Simulation summary

| Compound | Symmetry | Theory | Volume [Å³/atom] |
|---|---|---|---|
| Ta2RhAl3 | P63/mmc | HSEsol+SOC | 14.9 |
| CdGa2GeO6 | P-3m1, no. 164 | rVV10 | 12.2 |
| Hf2CrMn2Fe | C2/m, no. 12 | MACE-MPA-0 (machine-learned potential) | 14.5 |
| ordered Al0.5Ga0.5PO4 | C2, no. 5 | DFT (LDA) | 13.7 |
| RaMgPH | P3m1, no. 156 | HSEsol | 21.9 |
| MgMoRh2 | P4/mmm | DFT-PBEsol | 14.5 |
| LaCu2GaGe | I4mm, no. 107 | DFT-r2SCAN | 18.2 |
| Ba3Ta2O8 | R-3m | DFT-r2SCAN | 17.5 |